Computed values

KLiAg2I4 (space group I222) by r²SCAN+rVV10 shifted to the HSE06 gap => index of refraction for a-polarized light (589 nm) 2.24, index of refraction along b at a wavelength of 589 nm 2.18, refractive index along the c axis at 589 nm 2.04
Pu2O5 (space group C2/c) by r²SCAN shifted to the HSE06 gap => long-wavelength refractive index 2.16, electronic contribution to the dielectric constant 4.67, n(589 nm) 2.28, zero-frequency electronic birefringence Δn(0) 0.097, birefringence at a wavelength of 589 nm 0.072, photon energy at which the direct absorption coefficient reaches 1 μm⁻¹ 2.90 eV
La2YCuTe5 (lanthanum yttrium copper telluride) (space group No. 36) by r²SCAN+rVV10 => average Bader volume of La 23.3 Å3, average Bader volume of Y 15.8 Å3, average Bader volume of Cu 16.1 Å3, average Bader volume of Te 38.4 Å3
LaRh3Zn2 intermetallic (space group No. 191) by r2SCAN => La 5d contribution to N(EF) in states per eV per La atom 0.38, La 4f contribution to N(EF) in states per eV per La atom 0.042, Rh 4d contribution to N(EF) in states per eV per Rh atom 0.64, Zn 3d contribution to N(EF) in states per eV per Zn atom 0.023
LaZrNi2P2 (lanthanum zirconium nickel phosphide) (space group No. 164) by r2SCAN => interband imaginary permittivity ε″ at 3 eV 11, interband imaginary permittivity ε″ at 5 eV 8.5
As2LaO2Pd2Pu (space group No. 99) by r2SCAN => EFG tensor eigenvalue Vzz for La 8.59 ×10²¹ V/m², EFG asymmetry (La) 0.04, La NQCC (absolute value) 42.8 MHz, maximum lanthanum nuclear quadrupole resonance (NQR) frequency 9.16 MHz, EFG tensor eigenvalue Vzz for O -1.48 ×10²¹ V/m², EFG asymmetry (O) 0.70
Li3Cd2IrO6 (lithium cadmium iridium oxide) (space group No. 12), 193Ir Mössbauer spectroscopy by r2SCAN => Ir IS vs. Ir metal 0.02 mm/s
NH4LaCl4 (space group I41/a) by r2SCAN => volume 17.9 A^3/atom
DyHCl2 (space group P63/mmc) by r²SCAN+rVV10 => formation energy per atom -2.13 eV per atom
CaGa2O12Se4 (space group No. 2) by r2SCAN => me* (DOS) 6.9 m_e, effective density of states in the conduction band at room temperature 4.5e+20 per cm³, E_CB2 − E_CB1 0.01 eV, hole effective mass 9.2 m_e, DOS effective mass m*_DOS (holes) 12 m_e, effective density of states for holes at room temperature 9.9e+20 per cm³
CaYGe2 (space group Amm2) by r2SCAN => rigidity modulus 49.7 GPa, Young's modulus 120 GPa, negative ratio of transverse to axial strain 0.21, mass per unit volume 4.86 g/cm3, bulk modulus under hydrostatic loading 68.0 GPa, universal elastic anisotropy (AU) 0.27
Tl2BaMo2O8 (thallium barium molybdenum oxide) (space group No. 166) by r2SCAN => Mo 4d PDOS per atom integrated over occupied states 3.5, occupied Mo 4d band centre relative to the VBM -3.93 eV, O 2p PDOS per atom integrated over occupied states 4.8, occupied O 2p band centre relative to the VBM -2.23 eV
NbMoO4 (niobium molybdenum oxide) (space group No. 65) by r²SCAN+U => energy separation to the next valence band of the same spin 0.20 eV
MnGeON (space group P4/nmm) by HSE06 => computed direct band gap 0.89 eV
Li2PdF4 (lithium palladium fluoride) (space group No. 14) by HSE06 => computed direct band gap 2.99 eV, computed band gap with SOC 2.95 eV
BaCe2CuSe5 (barium cerium copper selenide) (space group No. 140) by r²SCAN+rVV10 => E above hull 18 meV/atom, E_coh per atom 5.02 eV per atom, mass per unit volume 6.43 g/cm3